Simulation summary

We ran r2SCAN+rVV10 on C$_{24}$H$_{32}$CdN$_4$O$_{14}$S$_2$ (P-1, triclinic) and found that its G is 6.8 GPa, its Young modulus is 18.1 GPa, its transverse contraction ratio is 0.34, its mass per unit volume is 1.76 g/cm³, its incompressibility K is 13.6 GPa and its universal anisotropy is 11. When Zn$_2$Rh$_2$SrB (P4/mmm, tetragonal) is calculated with r2SCAN, the unscreened free-electron (Drude) plasma energy is 3.86 eV, the minimum unscreened plasma energy over polarizations is 3.80 eV, the lowest plasmon excitation energy is 13.87 eV, the LSPR quality factor −ε′/ε″ (λ = 633 nm) is 0.10, the total solar absorptance of an opaque surface is 51 % and the VLT (10 nm film) is 37 %.